Calculated properties

We ran r²SCAN+D3(BJ) on triclinic NbTe2Br2 (space group No. 2) and found that its a-axis length is 6.798 Å, its lattice constant b is 7.034 Å, its c lattice constant is 7.783 Å, its crystallographic density D_x is 5.719 g/cm³, its mean distance to the closest neighbouring atom is 2.733 Å and its smallest first-neighbour distance of bromine is 2.786 Å.